Crystal	Symmetry	Theory	Result
Pt12In3Ge	P4/mmm	DFT-r2SCAN	electrons per atom (filled shells, Pt 5d) 9.0; band centre from the Fermi level (filled shells, Pt 5d) -3.22 eV; electrons per atom (filled shells, In 5s) 1.2; band centre from the Fermi level (filled shells, In 5s) -6.32 eV; electrons per atom (filled shells, In 5p) 2.1; band centre from the Fermi level (filled shells, In 5p) -4.74 eV
orthorhombic EuYbPd2Pb4	Amm2, no. 38	DFT-r2SCAN	electrons per atom (filled shells, Eu 5d) 1.6; band centre from the Fermi level (filled shells, Eu 5d) -3.15 eV; electrons per atom (filled shells, Eu 4f) 6.9; band centre from the Fermi level (filled shells, Eu 4f) -0.37 eV; electrons per atom (filled shells, Yb 5d) 1.6; band centre from the Fermi level (filled shells, Yb 5d) -3.88 eV
Ta14W	P42/mnm	DFT-r2SCAN	electrons per atom (filled shells, Ta 5d) 4.0; band centre from the Fermi level (filled shells, Ta 5d) -1.88 eV; electrons per atom (filled shells, W 5d) 5.0; band centre from the Fermi level (filled shells, W 5d) -2.26 eV
orthorhombic Y3Ir2Ge3	Cmcm, no. 63	DFT-r2SCAN	electrons per atom (filled shells, Y 4d) 2.0; band centre from the Fermi level (filled shells, Y 4d) -2.57 eV; electrons per atom (filled shells, Ir 5d) 8.1; band centre from the Fermi level (filled shells, Ir 5d) -2.80 eV; electrons per atom (filled shells, Ge 4s) 1.4; band centre from the Fermi level (filled shells, Ge 4s) -9.07 eV
cubic PbMn7O12	-	r2SCAN+U	electrons per atom (filled shells, Pb 6s) 1.9; band centre from the Fermi level (filled shells, Pb 6s) -6.02 eV; electrons per atom (filled shells, Pb 6p) 0.9; band centre from the Fermi level (filled shells, Pb 6p) -4.58 eV; electrons per atom (filled shells, Mn 3d) 4.9; band centre from the Fermi level (filled shells, Mn 3d) -4.53 eV
orthorhombic SrMg2CrN4	Pmn21, no. 31	DFT-r2SCAN	electrons per atom (filled shells, Cr 3d) 4.2; band centre from the valence band top (filled shells, Cr 3d) -3.44 eV; electrons per atom (filled shells, N 2p) 4.5; band centre from the valence band top (filled shells, N 2p) -2.19 eV
phenakite-type LiGaSiO4	-	DFT-r2SCAN	electrons per atom (filled shells, Ga 4s) 0.5; band centre from the valence band top (filled shells, Ga 4s) -6.02 eV; electrons per atom (filled shells, Ga 4p) 0.8; band centre from the valence band top (filled shells, Ga 4p) -3.59 eV; electrons per atom (filled shells, Si 3p) 0.9; band centre from the valence band top (filled shells, Si 3p) -3.74 eV
orthorhombic AgCr(SeO3)2	Pna21, no. 33	r2SCAN+U	electrons per atom (filled shells, O 2p) 4.9; band centre from the valence band top (filled shells, O 2p) -3.62 eV